First-principles data

Task: estimate the DFT (r2SCAN) result for an O vacancy with added H near the interface of amorphous Al2O3 on amorphous InGa3Zn2O8 (0.4 Å into the amorphous Al2O3 from interface 2) (remark: one site in one model; the passivant doesn't stay bonded at the defect; this method missed its lab check).
Answer: O-H bond length, charge state +3 0.981 Å, harmonic O-H bond-stretching frequency, q = +3 3445 1/cm, anharmonic oxygen-hydrogen stretching wavenumber, charge +3 3191 1/cm, harmonic O-D bond-stretching wavenumber, charge state q = +3 2508 1/cm and anharmonic O-D stretching frequency, charge state +3 2374 1/cm

Q: What does DFT (r2SCAN) give for H-decorated O vacancy near the interface of amorphous Al₂O₃ on amorphous InGaZnO₄ (6.6 angstroms inside the InGaZnO₄ (amorphous) from interface 2) (remark: one site in one model; the passivant doesn't stay bonded at the defect; this method missed its lab check)?
A: The O-H bond length, charge state +3 is 0.997 Å, the harmonic O-H bond-stretching frequency, q = +3 is 3103 1/cm, the anharmonic oxygen-hydrogen stretching wavenumber, charge +3 is 2756 1/cm, the harmonic O-D bond-stretching wavenumber, charge state q = +3 is 2259 1/cm and the anharmonic O-D stretching frequency, charge state +3 is 2077 1/cm.